Computed values

Q: What does r²SCAN give for monoclinic PtAuSbO6 (C2/c, monoclinic)?
A: The E(VB) − E(VB−1) is 0.00 eV.